DFT results

Cl⁻ production by DEA to gas-phase BCl₃(OH₂) with BCl₂(OH₂) as the neutral fragment | B2GP-PLYP-D3(BJ)//ωB97X-D3(BJ) (remark: not checked against measurements) | 0 K thermochemical threshold energy: 1.39 eV
step in which adsorbed CH₂CHCHCH₂O and adsorbed O react to give adsorbed CH₂CHCHCHO and adsorbed OH on Ir(211) | rev-vdW-DF2 | dTS(C-H), breaking bond: 1.38 Å | forming H-O bond distance at the TS: 1.23 Å | imaginary frequency of the transition state (magnitude, rigid slab): 1517 cm⁻¹ | q_Bader(ads) at the TS: -0.95 e | change in forward activation energy on including zero-point energy: -0.16 eV
single Rh atom on freestanding h-BN monolayer with a 21.8° tilt grain boundary of pentagon-heptagon (5-7) pairs containing B-B bonds, where it lands from above, in a periodic sheet of 96 atoms | r2SCAN+rVV10 (remark: the cell has a second, opposite boundary) | highest occupied level relative to vacuum on the atom side: -4.82 eV | absolute LUMO level on the vacuum scale, atom side: -3.16 eV
a-InGaZnO (In:Ga:Zn = 1:1:4), O atom (bonded to 1 Ga and 3 Zn; 3.68 Å from the defect) at an O vacancy holding two H (charge +2; as one H on metal and a hydroxyl; the missing O was bonded to 1 Ga and 2 Zn; nearest metals Ga at 1.8 Å, Zn at 1.9 Å, Zn at 2.9 Å, Ga at 3.3 Å and Zn at 3.4 Å) | LAK on r2SCAN geometries (remark: such values missed their lab check; a learned potential made the glass) | ¹⁷O quadrupole coupling C_Q (eQV_zz/h): 1.93 MHz